Calculated properties

DFT (r2SCAN) run on monoclinic Co2Ir3Ru2(100) slab (C2/m), 4.3 Å film finished: net moment = 0.86 μB/atom
DFT (r2SCAN) run on hexagonal AuSbYb(10-10) slab (P63mc), 16.1 Å film finished: mean distance to the nearest neighbour = 2.844 Å, distance between the film's outermost nuclei = 15.04 Å, shortest distance between two atoms = 2.700 Å
hybrid DFT (HSE06) run on Cu2Sb2Se5, neutral vacant Se site (next to 2 Cu) in a sheet, 36-atom cell finished: work function = 5.83 eV
hybrid DFT (HSE06) run on rhombohedral As2CaGe2 (R-3m), sheet, 1 layer (remark: doubtful: it includes the strain energy of another functional's geometry) finished: energy of formation = -0.37 eV/atom
PET-OMat-S+D3(BJ) (machine-learned potential) run on rhombohedral ClHSZr (R3m), sheet, 1 layer finished: energy of formation = -1.46 eV/atom
N12 run on tetragonal CaPdY2 (P4/mmm), neutral vacant Pd site, 32-atom cell, from the pure elements (remark: doubtful: it includes the strain energy of another functional's geometry) finished: defect formation energy = 2.34 eV
DFT-LDA run on monoclinic Co2Ge4NiPt (Pm) (remark: doubtful: it includes the strain energy of another functional's geometry) finished: energy of formation = -0.39 eV/atom
r2SCAN+rVV10+SOC run on Ge4SSe2Te (Pm), sheet, 1 layer finished: electron affinity = 3.31 eV
PET-OMat-S (machine-learned potential) run on cubic CuInNbRh(110) slab (F-43m), 11.1 Å film finished: surface energy = 1.52 J/m2
DFT (r2SCAN) run on monoclinic CGe2Si2 (Cm) finished: density of states within about 0.2 eV of the Fermi level = 0.030 states/eV per atom
vdW-DF3-opt1 run on PdTe2 (P-3m1), Se substituting for Te, 1 in 36 finished: density of states within about 0.4 eV of the Fermi level = 0.499 states/eV per atom
DFT (PBEsol) run on cubic ordered Hg0.25Zn0.75S (P-43m), Cl-for-S substitution, 6.25% Cl finished: calculated widest gap near the Fermi level = 1.186 eV, calculated gap between filled and empty levels = 0.000 eV
r2SCAN+SOC run on tetragonal Ca2NNiPt (P4/mmm), Pd-for-Pt substitution, 1 in 6 finished: substitution energy = 0.34 eV
DFT (r2SCAN) run on hexagonal Sn3ZnZr5 (P63/mcm), In-for-Zn substitution, 1 in 4 finished: density of states within about 0.4 eV of the Fermi level = 0.669 states/eV per atom
DFT-LDA run on Fe2Co3 (R-3m), (10-11) surface, 8.5 Å film (remark: not the ground state) finished: net moment = 1.99 μB/atom
r2SCAN+D4 run on tetragonal tristrontium aluminate(101) slab (I4/mmm), 11.0 Å film finished: ionization energy = 4.60 eV